According to HISS, interstitial-type F defect near the boundary of non-crystalline Al2O3 on non-crystalline InGaZn4O7 (interface 1, depth 0.1 Å into a-Al2O3, CN(Al) = 1 and CN(Zn) = 1 for charge +1, CN(Al) = 2 for charge -1) (remark: one site in one model; includes a wider rearrangement of the stack; involves a charge at which the stack's own anions bond to each other; the defect moves or rebonds away from this site; not converged with the cell's size; the same calculation in HSE06 missed its lab check) has a transition level above valence band of amorphous InGaZn4O7 (+1/-1) of 1.25 eV.

According to r²SCAN, interstitial-type F defect near the boundary of non-crystalline HfO2 on non-crystalline InGaZn4O7 (site in a-InGaZn4O7 at 0.4 Å from interface no. 2, coordinated by 2 Hf in the +1 state and by 1 Hf in the -1 state) (remark: one site in one model; a metastable level in HSE06; the glass itself may hold the carrier; includes a wider rearrangement of the stack; involves a charge at which the stack's own anions bond to each other; the defect moves or rebonds away from this site; not converged with the cell's size; the same calculation in HSE06 missed its lab check) has a transition level above valence band of amorphous InGaZn4O7 (+1/0) of 1.31 eV.